DFT results

With BEEF-vdW, we obtain for trigonal Rh2NiZn3 [No. 164] a density of states within about 0.4 eV of the Fermi level of 0.522 states/eV per atom.
Calculations on Ta on the Sc site (Ta_Sc) in hexagonal ScTe [No. 194] (1-in-16 replacement) with optB88-vdW yield a density of states within about 0.4 eV of the Fermi level of 0.752 states/eV per atom.
Calculations on neutral antisite Au on the Si sublattice (Au_Si) (3-fold site) in monoclinic Y2Au2Si3 [No. 11] (28-atom supercell) with vdW-DF2 yield a density of states within about 0.4 eV of the Fermi level of 0.298 states/eV per atom.
With WC, we obtain for W on the Mo site (W_Mo) in hexagonal VMo2CrN4 [No. 187] (1-in-8 replacement) a density of states within about 0.4 eV of the Fermi level of 0.480 states/eV per atom.
With DFT (PBEsol), we obtain for neutral C in an interstitial position (C_i) in tetragonal Mg2Rh4SnGe [No. 123] (32-atom supercell) a density of states within about 0.4 eV of the Fermi level of 0.456 states/eV per atom.
Calculations on Ta on the W site (Ta_W) (site 1 of 2) in trigonal W2TiMoTe8 [No. 156] (1-in-6 replacement) with r2SCAN+rVV10 yield a density of states within about 0.4 eV of the Fermi level of 0.320 states/eV per atom.
Calculations on Ga substituting for Ge (site 1 of 3) in HfCo6Ge4Si2 [P312] (1 in 12) with r2SCAN+rVV10 (remark: doubtful: the cells may differ in a second way, such as a distortion that only some of them made, so their differences needn't come from the stated change) yield a density of states within about 0.4 eV of the Fermi level of 0.518 states/eV per atom.
Calculations on Na substituting for In in Ni3In [P63/mmc] (1 in 6) with DFT (PBEsol) yield a density of states within about 0.4 eV of the Fermi level of 1.183 states/eV per atom and a largest spin moment on one atom of 0.287 μB.